DFT results

| formula | space group | system | expt. | theory | remark | result |
|---|---|---|---|---|---|---|
| ordered Mg0.6Zn0.4Se0.4Te0.6 | R3m, #160 | (10-10)-plane biaxial strain: +3% | - | r2SCAN | - | volume 29.8 Å³ per atom |
| BaAgAuS2 | Cmme | - | - | PET-OMAD-S (machine-learned potential) | without LO-TO splitting | top optical phonon 337 cm⁻¹ |
| zinc oxide (ZnO) | P3m1, #156 | - | ZnO (phase not stated): band gap = 3.2 eV (probably optical gap) | HSE06 | - | calculated band gap 2.42 eV |
| InGa6N7 | R3m | - | - | PBEsol | - | transverse speed of sound in a polycrystal 3.843 km/s; elastic Debye temperature 557.6 K |